compound	symmetry	case	method	remark	result
Ti2Mo3Si4	P21/c	Ge_Si (next to 4 Mo, 1 Si and 4 Ti), 1 out of 16	PBEsol	-	substitution energy E_sub 0.55 eV
Ag3In4Sn	P3m1	Ga_In (next to 3 Ag and 9 In), 1 out of 16	HSE06	doubtful	average DOS within approximately ±0.4 eV of the Fermi level 0.328 states/eV per atom